Calculated properties

| crystal | space group | case | method | remark | ΔE_f [eV] |
|---|---|---|---|---|---|
| tungsten diselenide | P-6m2, No. 187 | neutral W vacancy (VW) (site 2 of 3), selenium-rich, 36 atoms/cell | PBEsol | doubtful: it includes the strain energy of another functional's geometry | 3.23 |
| Na2Te3Mo3O16 | C2, No. 5 | neutral Na interstitial (Na_i), 24-atom cell, chemical potentials of the pure elements | SCAN | doubtful: it includes the strain energy of another functional's geometry | -0.97 |
| SnSb11 | P3m1, No. 156 | neutral Sb interstitial (Sb_i), antimony-rich, 48 atoms/cell | PET-OMat-S (machine-learned potential) | - | 2.24 |
| CuAlSe2 | P42/m | neutral Al vacancy, 32-atom cell, from the pure elements | r2SCAN+D3(BJ)-ATM | doubtful: the cell, or its vacuum, may be too small for this result | 2.86 |
| Hf5Ga2C3 | P-1, No. 2 | neutral Hf vacancy (VHf) (site 3 of 3), 30-atom cell, chemical potentials of the pure elements | HSE06 | doubtful: it includes the strain energy of another functional's geometry | 5.93 |
| Cs2Sn2O3 | R-3m | neutral Cs vacancy (site 1 of 2), 28-atom cell, from the pure elements | LDA | doubtful: it includes the strain energy of another functional's geometry | 2.88 |
| La2Ru3RhGe4 | P-4m2 | neutral La-on-Ru antisite (site 1 of 3), 30-atom cell, from the pure elements | r2SCAN+SOC | doubtful: it includes the strain energy of another functional's geometry | 2.92 |
| Hf3Ti2Se9Te | P3m1, No. 156 | neutral Hf vacancy (VHf) (site 1 of 3), 45-atom cell, chemical potentials of the pure elements | rVV10 | - | 6.42 |
| ZrNb2N3 | P-6m2, No. 187 | neutral Nb-on-Zr antisite defect (NbZr), 48-atom cell, chemical potentials of the pure elements | r2SCAN | - | 1.06 |
| SrPdZnGa | R3m, No. 160 | neutral Pd vacancy (VPd), 32-atom cell, chemical potentials of the pure elements | MACE-MPA-0 (machine-learned potential) | - | 1.59 |
| Mg3PdGa2Al3 | P31m, No. 157 | neutral Al vacancy (VAl), 27-atom cell, chemical potentials of the pure elements | HSE06 | doubtful: it includes the strain energy of another functional's geometry | 1.53 |
| Sc2Pt9Zn | P4/mmm | neutral Pt vacancy (site 4 of 4), 24-atom cell, from the pure elements | r2SCAN+SOC | doubtful: it includes the strain energy of another functional's geometry | 1.46 |
| LaAuAs | P3m1, No. 156 | neutral interstitial C atom (C_i), 27-atom cell, chemical potentials of the pure elements | r2SCAN | - | 2.17 |
| La6ZrO12 | R-3, No. 148 | neutral interstitial Cu atom (Cu_i), 38-atom cell, chemical potentials of the pure elements | HSE06 | doubtful: it includes the strain energy of another functional's geometry | -4.71 |
| Ti2Cu3Al | P63/mmc | neutral Al vacancy, 36-atom cell, from the pure elements | PBEsol | - | 2.97 |
| MgCo | Fd-3m | neutral Co interstitial, 24-atom cell, Mg-rich | PBEsol | - | 1.79 |
| Y2FeIrGa4 | Amm2, No. 38 | neutral Ir-on-Y antisite defect (IrY) (next to 2 Fe, 10 Ga, 3 Ir and 2 Y), 32-atom cell, chemical potentials of the pure elements | MACE-MPA-0 (machine-learned potential) | not the ground state | 2.82 |
| Nb14WFe | P4/mmm | neutral Fe-on-Nb antisite (site 2 of 5), 32-atom cell, from the pure elements | PBEsol | - | -0.09 |
| Zr8Ga4CN3 | P-3m1, No. 164 | neutral Ga-on-Zr antisite defect (GaZr) (site 3 of 4), 48-atom cell, chemical potentials of the pure elements | HSE06 | doubtful: it includes the strain energy of another functional's geometry | 3.20 |
| Ta2WMoN4 | P2/m | neutral Mo vacancy, 32-atom cell, from the pure elements | BEEF-vdW | doubtful: it includes the strain energy of another functional's geometry | 0.17 |
| Sc6N5 | C2/m | neutral N vacancy (site 1 of 3), 33-atom cell, Sc-rich | vdW-DF3-opt2 | doubtful: it includes the strain energy of another functional's geometry | 0.29 |
| ScNi2Au | P4/mmm, No. 123 | neutral Au vacancy (VAu), 32-atom cell, chemical potentials of the pure elements | MS0 | doubtful: it includes the strain energy of another functional's geometry | 2.50 |
| Mg2Cd3ZnSe6 | Cm, No. 8 | neutral Mg interstitial (Mg_i), 36-atom cell, chemical potentials of the pure elements | PET-OMat-S (machine-learned potential) | - | 0.57 |
| VMnGaC | P-3m1, No. 164 | neutral Mn vacancy (Vac_Mn), 32-atom cell, chemical potentials of the pure elements | PBEsol | - | 2.12 |
| Nb4ZnC2P | P-6m2, No. 187 | neutral Nb-on-Zn antisite defect (NbZn), 32-atom cell, chemical potentials of the pure elements | MS-B86bl | doubtful: it includes the strain energy of another functional's geometry | 1.09 |
| HfPt2O6 | P-31m, No. 162 | neutral Hf interstitial (Hf_i), 27-atom cell, chemical potentials of the pure elements | r2SCAN+D3(BJ) | - | -2.73 |
| MgPb5S2Se4 | P-1 | neutral Se-on-Pb antisite (next to 2 S and 4 Se), 36-atom cell, from the pure elements | PBEsol | - | 1.97 |
| Cd6SSe3Te2 | Cm, No. 8 | neutral interstitial F atom (F_i), 24-atom cell, chemical potentials of the pure elements | r2SCAN | - | -1.91 |
| La8Bi4SbTe3 | R-3m, No. 166 | neutral Te vacancy (VTe), 32-atom cell, chemical potentials of the pure elements | MACE-MPA-0 (machine-learned potential) | - | 4.21 |
| Bi2Pd | Pa-3 | neutral Pd-on-Bi antisite, 24-atom cell, Bi-rich | PBEsol | - | 1.69 |
| Ta7Nb9 | Pm-3m, No. 221 | neutral Ta vacancy (VTa) (site 3 of 3), niobium-rich, 32 atoms/cell | MACE-MPA-0 (machine-learned potential) | - | 2.63 |
| Sc4GeTeSe2 | P2/m, No. 10 | neutral Se vacancy (VSe) (site 2 of 2), 32-atom cell, chemical potentials of the pure elements | optB88-vdW | doubtful: it includes the strain energy of another functional's geometry | 4.46 |